Calculated properties

* NbSiC<sub>2</sub> (P6<sub>3</sub>mc, no. 186): GGA-PBE (remark: doubtful: it includes the strain energy of another functional's geometry) formation energy 0.11 eV per atom
* ordered Hf<sub>0.5</sub>Zr<sub>0.5</sub>C (R-3m, no. 166), Ge<sub>C</sub> center, 1 in 32: r²SCAN (remark: doubtful: the k-mesh, or the interpolation on it, may be too coarse) density of states within about 0.4 eV of the Fermi level 0.091 states/eV per atom